Crystal	Symmetry	System	Theory	Remark	Result
gaseous VOBr2	-	name: dibromooxovanadium	binary-encounter-Bethe (BEB) theory on Hartree-Fock orbitals with an ωB97M-V threshold	not checked against measurements; its ionization threshold is unsure	total electron ionization cross section at 12 eV 0.158 Å²
amorphous indium gallium zinc oxide (In:Ga:Zn = 2:2:1 in atomic ratio) with interstitial chlorine	-	mean over sites	r2SCAN + transition-state theory	a learned potential made the glass; not checked against measurements; a lower hop is often missed; one hop doesn't show how mobile it is	log10 of the lowest-barrier Cl jump rate, s⁻¹, charge state -1, T = 100 °C -6.4; log10 of the lowest-barrier Cl jump rate, s⁻¹, charge state -1, T = 250 °C -1.0; log10 of the lowest-barrier Cl jump rate, s⁻¹, charge state -1, T = 400 °C 2.0
I loss from Ta(NH2)I5* to give Ta(NH2)I4* and I* on the N-terminated (10-11) facet of epsilon-TaN	-	-	rev-vdW-DF2	this method puts whole depositions too far uphill	surface reaction energy ΔE, each adsorbate in its own cell -3.73 eV
amorphous In-Ga oxide (In:Ga = 1:1)	-	O atom (neighbours Ga at 1.84 Å (which has 4 O), In at 2.09 Å (4 O), In at 2.15 Å (6 O); 3.58 Å from the defect) at an O vacancy holding one H (charge -1; as H on metal; the missing O was bonded to 4 In; nearest metals In at 2.0 Å, In at 2.1 Å, In at 2.3 Å, In at 2.4 Å and In at 3.8 Å)	DFT-r2SCAN	not checked against measurements; a learned potential made the glass; it may ionize in a larger cell; metals trap two of the electrons, and in HSE06 such forms are almost never as stable as charge +1; without the cell's charged background, about 0.2 eV higher per unit of positive charge; with the core hole its sign may differ	initial-state contribution to the O 1s binding energy shift from the average over O atoms in the defect-free film 0.08 eV; O 1s BE shift (initial state only, same atom, defective minus pristine) -0.35 eV
Ge(001)-(2×1):Cl	-	neutral Bi atom on Ge's site, 1.28 nm² cell	r2SCAN+rVV10	this method missed its lab check	E_seg from the 9th to the 1st (top) atomic layer with that site's Cl going to the gas as ½ Cl2, negative if favorable -0.38 eV
β-Si3N4(0001) surface terminated with 6.0 NH2 and 6.0 NH per nm²	-	band of the symmetric N-H stretch of hydrogen-bonded NH2 bonded to Hf and Si (one mode per cell) at the reacting site after the step N-H* + HfI4 → N-HfI3* + HI, 1.5 nm² cell	DFT-PBEsol	such values missed their lab check in r2SCAN+rVV10; the product may have lower forms	ω_harm 3263 cm^-1
protolytic ligand exchange Rh(Me-amd)(CO)2 + HBr → RhBr(CO)2 + HMe-amd in the gas phase	-	HMe-amd: N,N'-dimethylacetamidine, Me-amd: N,N'-dimethylacetamidinate	ωB97X-D3(BJ)	-	internuclear separation of the reacting Rh–N bond in the first reactant 2.07 Å; Mayer bond order (MBO) of the reactive Rh–N bond in the first reactant 0.93; Hirshfeld atomic charge on rhodium in reactant 1 0.22 e; second reactant's reacting H–Br bond length 1.42 Å; Mayer's bond order for the reacting hydrogen-bromine bond in the second-listed reactant 0.99
the aqueous cleavage of the Si-N bond of Si(NHSiH3)(NH2)2-NHSiH3 (a cluster model of silicon nitride) by HF with HCl	-	3 further explicit waters, etchant at 1 mol/L, its parts already together, associative path	ωB97M-V/SMD//B3LYP-D4	this method missed its lab check	electronic complexation energy (reactant complex minus separated reactants) -105.8 kJ/mol; electronic energy change from the separated reactants to the first transition state (forming the Si-F bond) -99.9 kJ/mol; electronic energy of the first intermediate (adduct) relative to the separated reactants -197.6 kJ/mol; electronic energy of transition state 2, where the silicon–oxygen bond forms, relative to infinitely separated reactants -159.0 kJ/mol; ΔEel(separated reactants → adduct IM2) -169.7 kJ/mol; ΔEel for separated reactants → TS3 (2 H transferred) -142.9 kJ/mol
InGaZnO4 (indium gallium zinc oxide)	P2/m	Zn_Ga-W_In complex, Ga and Zn ordered in rows, charge 0, spin 1, on the In site with 6 O at a mean 2.19 Å, about Cs symmetry, nucleus: W with 6 O at 2.02 to 2.14 Å, part of the defect and with the most spin	DFT-HSE06	transition-metal guests' couplings missed their lab check; sensitive to the k-mesh; rough, as it's sensitive to the k-mesh; the orbital term is left out, and may be large; the isotropic part lacks core polarization; in a test radical the isotropic part was over 25% off the all-electron value	¹⁸³W anisotropic HFCC (A∥ − A_iso)/2 16.4 MHz
2-electron reduction of aqueous [Sn(C6H4O2)(OH)3(H2O)]⁻ to [Sn(C6H4O2)(OH)]⁻ with uptake of 2 H⁺ and loss of 3 H2O	-	ligand, in any protonation state: catecholate	ωB97M-V/SMD//B3LYP-D4 with 12 explicit outer waters plus a DLPNO-CCSD(T) correction found without them	the method's mean absolute error on like measurements is 0.08 V	standard electrode potential vs SHE 0.01 V
4H-SiC	P63mc	Sc on Si's site next to a vacancy of C, in its lowest form at each charge	DFT-HSE06	not checked against measurements	(+/0) CTL above the VBM 1.52 eV; pressure coefficient of the energy separation from the VBM up to the (+1/0) level -1 meV/GPa; pressure coefficient of the (+1/0) transition level relative to the conduction band, as depth below the CBM 3 meV/GPa
Mo (molybdenum)	Im-3m	periodically ordered alloy containing 1 Sc_Mo per 16 Mo lattice sites, neutral Mo15Sc cell of symmetry Pm-3m, in tension along [100], other stresses relaxed	DFT-r2SCAN	-	dilatation at 13.9% applied strain in tension 5.8 %; dilatation at 15% applied strain in tension 6.0 %; dilatation at 16.2% applied strain in tension 6.2 %; dilatation at 17.5% applied strain in tension 6.4 %
hydroxylated α-cristobalite SiO2(101) (single silanols, 4.9 OH/nm²)	-	band of the rock of CH3 bonded to C (mixed with the Si-O stretch of O bonded to Al and Si; the 2nd highest in wavenumber of 5 such; 3 modes per cell) at the reacting site after the step O-SiMe3* + [AlMe2(OiPr)]2 → O-Al2Me3(OiPr)2* + SiMe4 (earlier: SiMe3(NMe2) binds at O-H and loses NMe2 as HNMe2), 1.6 nm² cell	DFT-PBEsol	not checked against measurements; the product may have lower forms; rough, from few k-points	sum of the two in-plane components of the infrared intensity per cell 350 km/mol
surface step SiHCl3* → SiHCl2* + Cl* on the Si-terminated (011) facet of MnP-structured RhSi (axis convention b < a < c) at 12.6 Si/nm² precoverage	-	1.58 nm² cell	harmonic transition-state theory on r2SCAN+rVV10//rev-vdW-DF2	the same calculation in rev-vdW-DF2 missed its lab check on clean surfaces' barriers; the surface itself rearranges; the search may have missed a lower arrangement of the layer; the saddle is mainly another motion than the bond's breaking	lg(k_rev/s⁻¹) at 300 °C, site-normalised, unit coverages 0.6
ordered GeSe0.75S0.25	P-1	Y_Ge center, an ordered alloy, on the 2i site with 1 S + 2 Se neighbours at a mean 2.53 Å, with the pure elements as reservoirs	rev-vdW-DF2 with HSE06 band edges	not converged with the cell's size; not checked against measurements	defect formation energy E^f for a mid-gap Fermi level -3.21 eV; most stable charge state with the Fermi level at midgap 1 e
In-Ga-Zn oxide (amorphous, 4:1:1 metal atomic ratio)	-	O atom (bonded to 2 In and 1 Ga; 2.96 Å from the defect) at interstitial H (charge -1; as H on metal; nearest metals Zn at 1.8 Å, In at 1.8 Å, Zn at 3.2 Å, Ga at 3.4 Å and Ga at 3.7 Å)	LAK on r2SCAN geometries	such values missed their lab check; a learned potential made the glass; usually not the lowest form at this charge; includes a lasting rearrangement of the glass	electric quadrupole coupling constant C_Q of the O-17 nucleus 5.52 MHz